Simulation summary

amorphous HfO2 with 6.7 OH per nm², reaction Hf(NEtMe)4 → HfC12H32N4(H)* (in which the surface's O-H bond parts, with what it took from the surface in brackets; Hf(NEtMe)4 = tetrakis(ethylmethylamido)hafnium) at a full inhibitor layer of trimethoxy(propyl)silane (bound by Si(nPr)(OMe)3 + H* → SiC5H13O2* + CH4O; 2.5 per nm²), less one molecule per cell,, 1.19 nm² cell; r2SCAN+rVV10 (remark: one patch of a glass that a learned potential made); Bader partial charge on the reacting O atom in the transition-state structure: -1.32 e; Bader partial charge on the reacting H atom in the transition-state structure: 0.56 e; Bader partial charge on the reacting Hf atom in the transition-state structure: 2.46 e; Bader partial charge on the reacting N atom in the transition-state structure: -1.21 e
gaseous Zr(NEtMe)2, name: bis(ethylmethylamido)zirconium; ωB97M-V//ωB97X-D3(BJ) (remark: a ground state's spin is unsure; spin-contaminated); cation relaxation energy (E_rearranged − E_neutral geometry): -0.51 eV; anion energy change on optimisation from the neutral molecule's geometry: -0.10 eV
amorphous InGaZnO4 (cooled at 270 K/ps), O atom (bonded to 2 Ga and 1 Zn at 1.82 to 1.99 Å), defect-free, quenched sample 4; r2SCAN (remark: such values missed their lab check; a learned potential made the glass); ¹⁷O quadrupole coupling C_Q (eQV_zz/h): 5.49 MHz; asymmetry parameter of the nuclear quadrupole interaction: 0.34
reaction CH₃CH₂C(C)O* + O* → CH₃CHC(C)O* + OH* on the Mo(321) surface; optB88-vdW//rev-vdW-DF2 (remark: not checked against measurements); ΔE of reaction with adsorbates at infinite separation: 0.58 eV